Simulation summary

Calculations on yttrium at the hafnium position next to zirconium at the hafnium position (Y_Hf–Zr_Hf) in monoclinic HfO2 (charge 0, spin 1/2, about C1 symmetry, nucleus: O with 1 Zr at 1.99 Å, 1 Hf at 2.10 Å and 1 Y at 2.16 Å, 2.9 Å from the atom with the most spin) with hybrid DFT (HSE06) yield a ¹⁷O isotropic hyperfine coupling constant of -4.74 MHz, an anisotropic ¹⁷O hyperfine coupling constant b (A∥ = a + 2b) of -4.22 MHz, a ¹⁷O quadrupolar coupling constant CQ of -0.91 MHz, a quadrupolar asymmetry parameter ηQ of 0.40, a local spin population from Voronoi analysis of 0.023 electrons and a s-orbital spin population in the atom's PAW sphere of 0.001 electrons.
Calculations on carbon at the aluminum position next to zinc at the aluminum position (C_Al–Zn_Al) in alpha-Al2O3 (space group R-3c, rhombohedral) (charge +3, spin 3/2, about C3 symmetry, nucleus: O with 4 Al at 1.83 to 2.04 Å, 2.72 Å from the atom with the most spin, mean of 3 alike) with r2SCAN on HSE06 geometries (remark: a state with opposed spins is lower; the ground state is unsure; in a test radical the isotropic part was over 25% off the all-electron value) yield a ¹⁷O isotropic hyperfine coupling constant of -1.71 MHz and an anisotropic ¹⁷O hyperfine coupling constant b (A∥ = a + 2b) of -2.04 MHz.